Simulation summary

amorphous TiO2 with 4.1 OH per nm², HfCl4 adsorbed on a full inhibitor layer of trimethoxy(propyl)silane (bound by Si(nPr)(OMe)3 + H* → SiC5H13O2* + CH4O; 2.0 per nm²), less one molecule per cell,, 1.46 nm² cell, gas at 10 Pa by transition-state theory on HSE06-D3(BJ)//r2SCAN+rVV10 (remark: not checked against measurements; one patch of a glass that a learned potential made; with estimated vibrations) → log10 of the equilibrium fractional coverage by the intact molecule, ignoring reactions (250 °C) 0.0
gallium arsenide, 300 K, relaxation-time approximation by r2SCAN + Boltzmann transport (3- and 4-phonon and isotope scattering) → phonon frequency (below which 10% of the heat is carried) 0.55 THz, phonon frequency (below which 50% of the heat is carried) 1.8 THz, phonon frequency (below which 90% of the heat is carried) 3.9 THz
reduced-density amorphous InGaZnO4 (ρ = 5.24 g cm⁻³), Ga atom (with a share of the trapped electrons; neighbours O at 1.88, 1.90 and 1.96 Å; nearest metal Zn at 2.51 Å; 1.62 Å from the defect) at an O vacancy (charge 0; the missing O was bonded to 2 In, 1 Ga and 1 Zn; nearest metals Ga at 1.6 Å, Zn at 1.7 Å, In at 2.5 Å, In at 3.2 Å and Ga at 3.8 Å) by LAK ΔSCF on r2SCAN geometries (remark: not checked against measurements; a learned potential made the glass) → core-level Ga 2p binding-energy shift (relative to its element's mean in the defect-free film) -0.68 eV
loss of Br⁻ from TeOBr2 on gas-phase electron attachment to leave neutral TeOBr by PBE0-D3(BJ)//ωB97X-D3(BJ) (remark: not checked against measurements) → thermochemical threshold energy at 0 K -1.16 eV
AlN (wurtzite), Li content 4.17% and Hf content 8.33% of cation sites, stress-free, one quasi-random Al42Hf4Li2N48 cell by DFT (r2SCAN) (remark: the same calculation in r2SCAN+rVV10 missed its lab check) → optical permittivity perpendicular to c 4.46, optical permittivity along c 4.68
the aqueous cleavage of the Ga-N bond of GaCl2(H2O)-NH2 (a cluster model of GaN) by HBr, 3 further explicit waters, etchant at 1 mol/L, its parts already together, a path on which the metal first binds the new group by r2SCAN-D4/SMD//B3LYP-D4 (remark: this method missed its lab check; the metal has fewer neighbors than in many solids, so may react far more easily than its film; the metal may hold too few waters; ωB97M-V's barriers on metals are below measured ones) → Gibbs energy barrier at 25 °C (largest rise from the reactants or any minimum reached first) 48.1 kJ/mol, log10 of the Eyring rate per bond in s⁻¹ (25 °C, 1 mol/L of preassociated etchant) 4.4
ordered Ga0.125Al0.875N (Cm), Y incorporated on the Ga sublattice, an ordered alloy by r2SCAN with HSE06 band edges + a polaron self-interaction correction (remark: such peaks were too low in GaN) → emission peak if radiative (electron capture at charge +1) 4.13 eV
rutile-structured TiO2, (100) film strained 25% of the way to the lattice of WO2, space group C2, the ideal rutile cell's axes by DFT (PBEsol) (remark: not checked against measurements; its symmetry isn't settled; undoped rutile TiO2 comes out much too soft) → mean polar displacement of Ti along a 0.000 Å, mean polar displacement of Ti along b 0.000 Å, mean polar displacement of Ti along c 0.000 Å, ionic polarization from formal charges 0.0 μC/cm²
Ni/Si-terminated NiSi(111) with one Si atom 4.9 Å below the surface replaced by W, axes b < a < c by r2SCAN+rVV10 on rescaled rev-vdW-DF2 geometries (remark: the same calculation in rev-vdW-DF2 missed its lab check on pure metals) → substitution energy (W taken from solid W, Si returned to solid Si) 3.14 eV
gallium nitride, B-vacancy pair (B_{Ga}–V_{Ga}), net spin 3 μB at charge 0 and 2 μB at charge -1, in a metastable form at charge -1 by hybrid DFT (HSE06) (remark: the spin is unsure) → transition level above valence band (0/-1) 1.45 eV, transition level below conduction band (0/-1) 1.76 eV
N on O's site in amorphous In-Ga-Zn oxide (In:Ga:Zn = 3:1:1) by HISS (remark: a learned potential made the glass; not checked against measurements, and a related check on crystals missed) → standard deviation over sites of the transition level (+1/-1) 0.34 eV, standard deviation over sites of the transition level above valence band (+1/-1) 0.31 eV
S at the Σ7 symmetric tilt GB with (321) boundary plane and [-111] rotation axis in fcc Cu, one solute atom per 0.96 nm² by DFT (r2SCAN) (remark: only its sign was checked against measurements) → Rice-Wang change in the work of separation per solute atom (negative if embrittling) (solute at its most stable site on either fracture surface) -1.47 eV, change in the work of separation per area (solute at its most stable site on either fracture surface) -0.25 J/m²
the reaction cyclo[CH2CH2CH2CH2CH]* → cyclo[CH2CH2CH2CHCH]* + H* on Si-terminated Mo3Si(110) by harmonic transition-state theory on rev-vdW-DF2 (remark: this method missed its lab check on barriers) → log10 of the forward rate constant in s⁻¹ (200 °C) 2.5, log10 of the forward rate constant in s⁻¹ (300 °C) 4.3, log10 of the forward rate constant in s⁻¹ (400 °C) 5.6, log10 of the backward rate constant in s⁻¹ (300 °C, per site at unit coverages) 9.6
CCN* → C2* + N* on Rh(211) by harmonic transition-state theory on rev-vdW-DF2 (remark: this method missed its lab check on barriers) → log10 of the forward rate constant in s⁻¹ (200 °C) -3.1, log10 of the forward rate constant in s⁻¹ (300 °C) -0.3, log10 of the forward rate constant in s⁻¹ (400 °C) 1.6, log10 of the backward rate constant in s⁻¹ (300 °C, per site at unit coverages) -5.4
gas-phase reaction CH3CH(OH)CH2NCH2 → CH3C(CH2)OH + CH2NH by r2SCAN-D4//PBE0-D3(BJ) (remark: not checked against measurements) → reaction enthalpy at 298 K 63.2 kJ/mol
CHNH* → CNH* + H* on Co(0001) by harmonic transition-state theory on r2SCAN+rVV10//rev-vdW-DF2 (remark: the same calculation in rev-vdW-DF2 missed its lab check on barriers) → log10 of the forward rate constant in s⁻¹ (200 °C) 3.2, log10 of the forward rate constant in s⁻¹ (300 °C) 5.0, log10 of the forward rate constant in s⁻¹ (400 °C) 6.3, log10 of the backward rate constant in s⁻¹ (300 °C, per site at unit coverages) 5.2
freestanding (10-10)-oriented α-Al2O3 (corundum structure, R-3c) film 12 cation layers thick, indexed on a 4.8 × 4.8 × 13.0 Å cell, with 3 HCl taken up on each face per 62 Å² cell by LDA on r2SCAN+rVV10 geometries (remark: not checked against measurements; sensitive to the arrangement of H) → magnitude of the difference between its faces' vacuum levels 0.00 eV
a free-standing (-111) film of 5 cation layers cut from monoclinic (P21/c) Hf0.5Zr0.5O2, Hf and Zr in alternate planes, with 4 × (O replaced by NH) on each face per 44 Å² cell by r2SCAN+rVV10 (remark: not checked against measurements; sensitive to the arrangement of H; the k-mesh can miss a band edge) → electron affinity (from the bulk band edge, face with the higher vacuum level) 1.14 eV, electron affinity (from the bulk band edge, face with the lower vacuum level) 0.71 eV
gas-phase reaction RuF → Ru + F by r2SCAN-D4//PBE0-D3(BJ) (remark: not checked against measurements; spin-orbit coupling is treated only roughly) → bond dissociation enthalpy at 298 K 411.4 kJ/mol
Ca/Ti co-doped zinc-blende GaN (16.7% Ca and 16.7% Ti, as fractions of cation sites), stress-free, one quasi-random Ga32Ca8Ti8N48 cell by r2SCAN+rVV10 → mean Bader charge of Ga 1.62 e, mean Bader charge of Ti 2.01 e, mean Bader charge of Ca 1.45 e, mean Bader charge of N -1.66 e
CH2NH adsorbed on Al-terminated Al3Ta(110) by r2SCAN+rVV10//rev-vdW-DF2 (remark: the same calculation in rev-vdW-DF2 missed its lab check) → adsorption energy (negative if bound) -1.67 eV, formation energy (against CH4(g), NH3(g) and H2(g)) 1.01 eV
a-SiO2 (4.1 OH/nm²), tricarbonyl(trimethylenemethane)ruthenium adsorbed on a full inhibitor layer of butylphosphonic acid (bound by BuPO3H2 + OH* → PC4H10O3* + H2O; 3.4 per nm²), less one molecule per cell,, 1.45 nm² cell by r2SCAN+rVV10 (remark: one patch of a glass that a learned potential made; the slab has a lower form) → shortest distance from the molecule's O to an inhibitor's H 2.55 Å, height of the precursor's Ru above the undisturbed layer's top heavy atom -2.1 Å, net Bader charge of the adsorbed molecule 0.00 e
gaseous In(OAc)3⁻, doublet, anion of: tris(acetato)indium by ωB97X-D3(BJ) → shortest In-O distance (center to ligand) 2.180 Å, longest In-O distance (center to ligand) 2.776 Å, smallest O-In-O angle 52 degrees, largest O-In-O angle 144 degrees
CH3CH2CH2CH3 adsorbed on Co/Si-terminated CoSi(100) by rev-vdW-DF2 → zero-point energy change on adsorption -0.02 eV, net Bader charge on the adsorbate 0.00 e, work function change on adsorption (one adsorbate per 1.17 nm²) -0.37 eV, highest harmonic wavenumber of the adsorbate 3006 cm-1
loss of SH from ZnH(SH) to give ZnH in the gas phase by B2GP-PLYP-D3(BJ)//ωB97X-D3(BJ) (remark: not checked against measurements) → bond dissociation energy at 0 K 3.62 eV
Si(100)-(2×1), with one NH2 and one H on each dimer, and every NH2 on the same side of the row, band of the Si-N stretch of NH2 bonded to Si (mixed with the motion of the slab's own bonds; 4 modes per cell), 1.2 nm² cell by r2SCAN+rVV10 (remark: not checked against measurements; this method's intensities are noisy on Si and Ge, and weak ones by twofold or more) → infrared intensity (per cell, field normal to the surface) 44 km/mol
In_B–H_ad complex in free-standing monolayer h-BN by r2SCAN+rVV10 (remark: depends on the cell's size; a lower bound, as the guest's own compounds aren't counted; not checked against measurements) → formation energy when neutral (B-rich, with In from solid In and H from H2 gas) 5.34 eV, formation energy when neutral (N-rich, with In from solid In and H from H2 gas) 2.65 eV
amorphous indium gallium zinc oxide with an atomic ratio of In:Ga:Zn = 3:1:2, 12 O atoms (those within 4 Å of the defect) at interstitial H (charge -1; as H on metal; nearest metals Zn at 1.8 Å, In at 1.9 Å, Zn at 2.5 Å, In at 2.7 Å and Ga at 3.3 Å) by DFT (r2SCAN) (remark: not checked against measurements; a learned potential made the glass; usually not the lowest form at this charge; includes a lasting rearrangement of the glass; without the cell's charged background, about 0.2 eV higher per unit of positive charge) → mean initial-state O 1s binding-energy shift (relative to the same atoms without the defect) -0.05 eV
Cu2O(100) with 5.6 bridging OH per nm² (a model of copper's native oxide), inhibitor layer of aniline (bound by aniline + OH* → C6H6N* + H2O), 1.43 nm² cell by rev-vdW-DF2//r2SCAN+rVV10 (remark: r2SCAN+rVV10 missed its lab check on layers' densities and losses) → saturation coverage (until sites run out or further molecules gain over 0.5 eV less than the first) 4.2 molecules per nm²
clean Si(001)-2×1, with its top layer of As, reaction P (adatom) + As (top layer) → P (top layer) + As (adatom) (an adatom's exchange into the top layer), 2.36 nm² cell by transition-state theory on r2SCAN+rVV10 (remark: not checked against measurements) → log10 of the rate constant of crossing the barrier in s⁻¹ (400 °C) 6.3, log10 of the rate constant of crossing the barrier in s⁻¹ (600 °C) 7.8, log10 of the rate constant of crossing the barrier in s⁻¹ (800 °C) 8.7, log10 of the rate constant of crossing the barrier in s⁻¹ (1000 °C) 9.3
clean NiAl(110) surface, C atom (in C4F4; bonded to F and 2 C) of reacted hexafluorobutadiene (split into 2 × F (on Al) and C4F4 (on Al and Ni)), coverage 1.08 per nm² by r2SCAN ΔSCF on r2SCAN+rVV10 geometries (remark: not checked against measurements; other products may be lower) → core-level C 1s binding-energy shift (relative to C bonded to 2 C and F in gaseous C4F6, after adding the adsorbate-free surface's work function) -3.29 eV, initial-state part of the C 1s shift (relative to C bonded to 2 C and F in gaseous C4F6, after adding the adsorbate-free surface's work function) 0.12 eV, final-state (screening) part of the C 1s shift (relative to C bonded to 2 C and F in gaseous C4F6, after adding the adsorbate-free surface's work function) -3.41 eV
Nb5B6 (Cmmm), r2SCAN structure, axes a < c < b by r2SCAN + Boltzmann transport with a constant mean free path (remark: this method missed its lab check) → ordinary weak-field Hall coefficient at 295 K (negative if electron-like) (field along a) -5.04 ×10⁻¹⁰ m³/C, ordinary weak-field Hall coefficient at 295 K (negative if electron-like) (field along b) -2.62 ×10⁻¹⁰ m³/C, ordinary weak-field Hall coefficient at 295 K (negative if electron-like) (field along c) -0.971 ×10⁻¹⁰ m³/C, ordinary weak-field Hall coefficient at 295 K (negative if electron-like) (averaged over directions) -2.88 ×10⁻¹⁰ m³/C